r2SCAN+rVV10 gives Ti2AsSe6 (C2/m) a DOS-weighted average of E − EF over occupied Se 4p states of -2.56 eV.

DFT-r2SCAN predicts that NaCuPaSe4 (P21/m, No. 11) has a DOS-weighted average of E − EF over occupied Se 4p states of -3.15 eV.

DFT-r2SCAN predicts that ordered CaHf0.5Ti0.5As2 (P2/m, No. 10) has a DOS-weighted average of E − EF over occupied As 4p states of -2.58 eV.

r2SCAN+rVV10 gives Cu2GaTe3 (Cc) a DOS-weighted average of E − EF over occupied Te 5s states of -11.49 eV, a per-atom electron population of the occupied Te(5p) states of 4.5 and a DOS-weighted average of E − EF over occupied Te 5p states of -3.01 eV.

DFT-r2SCAN gives YbRh2SiP (I4mm, No. 107) a DOS-weighted average of E − EF over occupied Si 3p states of -4.39 eV, a per-atom electron population of the occupied P(3p) states of 3.5 and a DOS-weighted average of E − EF over occupied P 3p states of -5.06 eV.

r2SCAN+rVV10 gives HgAuUTe3 (Cmcm, No. 63) a DOS-weighted average of E − EF over occupied U 5f states of -0.68 eV, a per-atom electron population of the occupied Te(5s) states of 1.8, a DOS-weighted average of E − EF over occupied Te 5s states of -11.11 eV, a per-atom electron population of the occupied Te(5p) states of 4.3 and a DOS-weighted average of E − EF over occupied Te 5p states of -2.60 eV.

r2SCAN+rVV10 gives CeAgI6 (P-1, No. 2) a DOS-weighted average of E − EF over occupied I 5p states of -1.72 eV.

r2SCAN+rVV10 predicts that La6GeAs5 (C2/m, No. 12) has a DOS-weighted average of E − EF over occupied Ge 4p states of -0.61 eV, a per-atom electron population of the occupied As(4s) states of 1.6, a DOS-weighted average of E − EF over occupied As 4s states of -9.47 eV, a per-atom electron population of the occupied As(4p) states of 3.9 and a DOS-weighted average of E − EF over occupied As 4p states of -1.52 eV.

DFT-r2SCAN predicts that Hf2SiAs3 (P-4m2, No. 115) has a DOS-weighted average of E − EF over occupied As 4p states of -3.37 eV.

DFT-r2SCAN predicts that Y6Ge2As3Se (C2/m, No. 12) has a DOS-weighted average of E − EF over occupied As 4s states of -10.36 eV, a per-atom electron population of the occupied As(4p) states of 4.0, a DOS-weighted average of E − EF over occupied As 4p states of -2.26 eV, a per-atom electron population of the occupied Se(4p) states of 4.7 and a DOS-weighted average of E − EF over occupied Se 4p states of -3.92 eV.

DFT-r2SCAN predicts that YSc2ZrS4 (P2/m, No. 10) has a DOS-weighted average of E − EF over occupied S 3p states of -5.75 eV.

DFT-r2SCAN predicts that TiTaCAs (P-3m1, No. 164) has a DOS-weighted average of E − EF over occupied As 4s states of -11.81 eV, a per-atom electron population of the occupied As(4p) states of 3.7 and a DOS-weighted average of E − EF over occupied As 4p states of -3.87 eV.

r2SCAN+rVV10 gives Ag3BiTe4 (Pmn21, No. 31) a DOS-weighted average of E − EF over occupied Te 5s states of -11.10 eV, a per-atom electron population of the occupied Te(5p) states of 4.5 and a DOS-weighted average of E − EF over occupied Te 5p states of -2.55 eV.

r2SCAN+rVV10 predicts that ThSbSe (P4/nmm, No. 129) has a DOS-weighted average of E − EF over occupied Sb 5p states of -3.74 eV, a per-atom electron population of the occupied Se(4p) states of 4.4 and a DOS-weighted average of E − EF over occupied Se 4p states of -4.60 eV.

r2SCAN+rVV10 predicts that Hg2Tl6Te3 (P-1, No. 2) has a DOS-weighted average of E − EF over occupied Te 5s states of -11.10 eV, a per-atom electron population of the occupied Te(5p) states of 4.4 and a DOS-weighted average of E − EF over occupied Te 5p states of -2.40 eV.

DFT-r2SCAN gives half-Heusler YbPdSb a DOS-weighted average of E − EF over occupied Sb 5s states of -9.28 eV, a per-atom electron population of the occupied Sb(5p) states of 3.5 and a DOS-weighted average of E − EF over occupied Sb 5p states of -2.43 eV.

r2SCAN+rVV10 predicts that La8Bi4SbTe3 (R-3m) has a DOS-weighted average of E − EF over occupied Te 5s states of -12.09 eV, a per-atom electron population of the occupied Te(5p) states of 4.4 and a DOS-weighted average of E − EF over occupied Te 5p states of -3.88 eV.

r2SCAN+rVV10 gives GeNbTe (P4/nmm, No. 129) a DOS-weighted average of E − EF over occupied Te 5s states of -11.87 eV, a per-atom electron population of the occupied Te(5p) states of 4.2 and a DOS-weighted average of E − EF over occupied Te 5p states of -3.53 eV.

r2SCAN+rVV10 gives In2GaBi (P4/mmm, No. 123) a DOS-weighted average of E − EF over occupied Ga 4p states of -3.75 eV, a per-atom electron population of the occupied Bi(6s) states of 1.8, a DOS-weighted average of E − EF over occupied Bi 6s states of -10.74 eV, a per-atom electron population of the occupied Bi(6p) states of 3.0 and a DOS-weighted average of E − EF over occupied Bi 6p states of -2.87 eV.

r2SCAN+rVV10 gives ordered Sn3AsTe1.5Se0.5 (C2/m, No. 12) a DOS-weighted average of E − EF over occupied As 4p states of -3.12 eV, a per-atom electron population of the occupied Te(5s) states of 1.8, a DOS-weighted average of E − EF over occupied Te 5s states of -11.44 eV, a per-atom electron population of the occupied Te(5p) states of 4.3, a DOS-weighted average of E − EF over occupied Te 5p states of -3.00 eV and a per-atom electron population of the occupied Se(4p) states of 4.5.

DFT-r2SCAN gives Ce2Co4GeP3 (P-4m2, No. 115) a DOS-weighted average of E − EF over occupied Ge 4s states of -9.02 eV, a per-atom electron population of the occupied Ge(4p) states of 2.7, a DOS-weighted average of E − EF over occupied Ge 4p states of -3.70 eV, a per-atom electron population of the occupied P(3p) states of 3.6 and a DOS-weighted average of E − EF over occupied P 3p states of -4.37 eV.

r2SCAN+rVV10 predicts that BaIn3Bi4 (C2/m, No. 12) has a DOS-weighted average of E − EF over occupied Bi 6s states of -10.73 eV, a per-atom electron population of the occupied Bi(6p) states of 3.3 and a DOS-weighted average of E − EF over occupied Bi 6p states of -2.55 eV.

r2SCAN+rVV10 predicts that Y6BiSb2As3 (C2/m, No. 12) has a DOS-weighted average of E − EF over occupied As 4p states of -2.60 eV.

DFT-r2SCAN gives Y4GeAsS2 (P2/m) a DOS-weighted average of E − EF over occupied As 4s states of -11.25 eV, a per-atom electron population of the occupied As(4p) states of 3.9, a DOS-weighted average of E − EF over occupied As 4p states of -3.11 eV, a per-atom electron population of the occupied S(3p) states of 4.7 and a DOS-weighted average of E − EF over occupied S 3p states of -5.01 eV.